DD-r2SCANH gives a neutral F interstitial in Hf2ZrTiO8 (P-42m) (24-atom cell) a theoretical largest gap near EF of 4.697 eV, a theoretical ε(lowest unoccupied) − ε(highest occupied) of 0.000 eV, a total magnetization of the cell of 1 Bohr magnetons and a maximum local spin moment of 0.135 Bohr magnetons. r2SCAN meta-GGA predicts that the Mg-Y-Pd-Au compound Mg3Y3Pd2Au (P-62m, hexagonal) has a mean density of states in a window of roughly ±0.2 eV centred on EF of 0.781 states/eV per atom. HSE06+D3(BJ) predicts that ZrTiS2Se2 (P2/m, monoclinic) has a theoretical electronic band gap of 0.2 eV. GAM gives neutral lithium in an interstitial position in cesium lanthanum lead fluoride (CsLaPbF6) (P3, trigonal) (27 atoms per supercell) a total magnetization of the cell of 1.002 Bohr magnetons and a maximum local spin moment of 0.190 Bohr magnetons. GGA-PBEsol gives MnFe2Co2 (P3m1) a mean density of states in a window of roughly ±0.4 eV centred on EF of 1.402 states/eV per atom, a spin polarization near the Fermi level of 2.33 % and a maximum local spin moment of 1.331 Bohr magnetons. HISS gives a (010) slab of Mg-La-Pt-Ag compound Mg4La2PtAg (Amm2, orthorhombic) (d_slab = 11.0 Å) a theoretical electronic band gap of 0.0 eV. r2SCAN meta-GGA predicts that a (100) slab of strontium iridium cobalt silicide (SrIrCoSi2) (I-4m2, tetragonal) (d_slab = 4.0 Å) has a mean NN distance of 2.442 Å, an extent of the slab's atomic coordinates along the surface normal of 2.326 Å and a separation of the closest pair of atoms of 2.289 Å. DD-r2SCANH gives neutral argon in an interstitial position in cadmium iodide (CdI3) (C2, monoclinic) (32 atoms per supercell) a theoretical largest gap near EF of 3.522 eV and a theoretical ε(lowest unoccupied) − ε(highest occupied) of 3.522 eV. r2SCAN+rVV10 predicts that Bi substituting for Pb in PbO (I4/m) (1 in 12) has a ΔE_sub of 1.0 eV. M11 gives ZrBr2I2 (C2/c, monoclinic) a theoretical largest gap near EF of 7.771 eV and a theoretical ε(lowest unoccupied) − ε(highest occupied) of 7.771 eV. GGA-PBEsol gives neutral boron in an interstitial position in Pt-Pd compound Pt5Pd (P4/mmm, tetragonal) (supercell size: 24 atoms, chemical potential limit: Pt-rich) a defect formation enthalpy ΔHf of -0.4 eV. r2SCAN meta-GGA gives a zinc substitutional on magnesium (site 2 of 2) in beta-magnesium molybdate (C2/m, monoclinic) (on 1 of 4 sublattice sites) (remark: doubtful: two programs disagree under PBEsol) an imaginary part of the refractive index at 193 nm of 0.822. r2SCAN+rVV10 gives the (11-20) surface of CsCrSe2 (R-3m) (5.8 Å film) a maximum local spin moment of 3.248 Bohr magnetons. r2SCAN meta-GGA predicts that a (100) slab of alpha-uranium disilicide (d_slab = 7.7 Å) has a vacuum work function of 3.8 eV. In the lab, USi2 (phase not stated) shows a work function of 3 eV (thermionic emission). DFT-LDA gives a (100) slab of magnesium germanide (Mg3Ge2) (P4_32_12, tetragonal) (d_slab = 8.0 Å) (remark: doubtful: it includes the strain energy of another functional's geometry) a specific surface energy of 0.7 J/m2. HSE06 hybrid DFT gives the (101) surface of MoPt3Cu2 (P4/mmm) (10.7 Å film) a vacuum work function of 5.0 eV. HSE06 hybrid DFT predicts that a (010) slab of cadmium mercury zinc selenide (CdHg3ZnSe5) (Imm2, orthorhombic) (d_slab = 8.5 Å) has an ionisation energy of 5.9 eV. MS1 gives a germanium substitutional on aluminum in Ca-Au-Al compound CaAu8Al4 (C2/m, monoclinic) (on 1 of 8 sublattice sites) (remark: doubtful: it includes the strain energy of another functional's geometry) a ΔE_sub of 1.4 eV. GGA-PBEsol predicts that Sn substituting for P (next to 1 Al and 3 Ga) in Ga7AlN6P2 (P3m1) (1 in 8) has a ΔE_sub of 2.0 eV. HSE06 hybrid DFT predicts that a (001) slab of Y-Pt compound Y2Pt (Pnma, orthorhombic) (d_slab = 4.4 Å) has a vacuum work function of 2.5 eV. r2SCAN meta-GGA gives W2GeSi3 (Immm, orthorhombic) a theoretical electronic band gap of 0.0 eV. SevenNet-0 (machine-learned potential) predicts that SrAgZn2In (Imm2) has a lowest zone-center optical phonon frequency (negative if imaginary) of 40.00 1/cm. GGA-PBEsol gives W substituting for Cr in CrMnRh4Al2 (P4/mmm) (1 in 4) a mean density of states in a window of roughly ±0.4 eV centred on EF of 0.571 states/eV per atom, a spin polarization near the Fermi level of 58.01 %, a total magnetization of the cell of 27.53 Bohr magnetons and a maximum local spin moment of 3.644 Bohr magnetons. DFT-LDA gives RbMnCl3 (P4/mbm) (remark: not the ground state) a maximum local spin moment of 4.436 Bohr magnetons. Experiment gives RbMnCl3 (phase not stated) an ordered moment of 4.2 μB (for Mn, 4.2 K, from (102) magnetic line, neutron diffraction).